First-principles data

According to r2SCAN+rVV10, initially bare Cu(100), after adsorbing 1.0 I per nm² (1.01 nm² cell) (remark: from a provisional projection) has a mean I-Cu ICOHP (added I bonded to 4 Cu) of -0.96 eV and a mean I-Cu bond order ICOBI (added I bonded to 4 Cu) of 0.16.